Calculations on SnGeSe4 (C2/m, no. 12) with PET-OMAD-S+D3(BJ) (machine-learned potential) yield a modulus of rigidity (Hill average) of 17.26 GPa, a modulus of elasticity (Hill average) of 46.25 GPa and a polycrystalline Poisson's ratio ν (Hill average) of 0.340. With SCAN, we obtain for nitrogen-site phosphorus in TiTaCN (R3m, no. 160) (x_P = 25%) a D(E) averaged from about 0.4 eV below to about 0.4 eV above EF of 0.315 states/eV per atom.